Pt₃CoNb₄Si₄ (space group Pm), same cell size and shape as Nb₄CoPt₃Ge₄; DFT-r2SCAN; near-Fermi-level density of states (DOS, window half-width ≈ 0.4 eV): 0.569 states/eV per atom
Pb2Mg2SSe3 (space group P4mm), +3% biaxial strain in the (110) plane, other dimensions held; M06-SX; theoretical bandgap: 1.7 eV
NiTiGe half-Heusler; DFT-PBEsol; orientationally averaged effective hole mass (harmonic average): 0.877 m₀; Voigt–Reuss–Hill shear modulus: 90.42 GPa; Hill Young's modulus EH: 228.3 GPa; c11: 263.9 GPa; c12: 108.3 GPa
InB₃N₄ (space group Amm2); DFT-PBEsol; theoretical bandgap: 0.8 eV